According to AM05, ordered Cd0.25Hg0.25Zn0.5Se (P3m1, trigonal) has a calculated band gap of 0.2 eV.
According to HSEsol+SOC, CuPd3 (P6_3/mmc, hexagonal) has a calculated band gap of 0.0 eV.
At the DFT-HSE06 level, AuCs2As (Cmcm, orthorhombic) (under an applied pressure of 4 GPa) shows a calculated band gap of 1.2 eV.
At the HISS level, ordered Sc2Se1.5S0.5Te (C2, monoclinic) shows a calculated band gap of 1.9 eV.
At the PBE0-1/3 level, AlZnPS (R3m, rhombohedral) (under biaxial strain of +2% in the (10-10) plane) shows a calculated band gap of 4.0 eV.
At the DFT-HSE06 level, ordered In0.6Ga0.4P0.8As0.2 (Imm2, orthorhombic) (under biaxial strain of -1% in the (001) plane) shows a calculated band gap of 1.4 eV.
According to DFT-r2SCAN, Ni2Al (Cmc21) has a calculated band gap of 0.0 eV.
At the DFT-HSE06 level, Pt3Y2Ca (P4/mmm, tetragonal) (cell parameters taken from CaSc2Pt3) shows a calculated band gap of 0.0 eV.
According to DFT (LDA), Ca4PoTe3 (Pm-3m, cubic) has a calculated band gap of 1.2 eV.
According to TM, ordered Hg0.2Zn0.8Se0.4Te0.6 (R3m, rhombohedral) ([11-20] axis strained uniaxially by -1.2%) has a calculated band gap of 0.0 eV.
At the DFT-HSE06 level, BaN6 (P21/m) shows a calculated band gap of 5.1 eV.
At the HISS level, In2Ni3Sb (P6/mmm, hexagonal) shows a calculated band gap of 0.0 eV.
Experiment gives unstrained SiO2 (phase not stated) a band gap of 9.0 eV (300 K). At the DD-RSH-CAM level, SiO2 (Ibam) (-3.6% uniaxial strain along [100], other dimensions held) shows a calculated band gap of 10.8 eV.
According to TPSSh, AlIn2AsSb2 (I-4m2, tetragonal) (under biaxial strain of +1.5% in the (001) plane) has a calculated band gap of 0.5 eV.
At the GW (G0W0 from PBE) level, ordered Sc0.5Al0.5N (R3m, rhombohedral) shows a calculated band gap of 4.1 eV.
According to DFT-HSE06, Ru5Pt (P-62m) has a calculated band gap of 0.0 eV.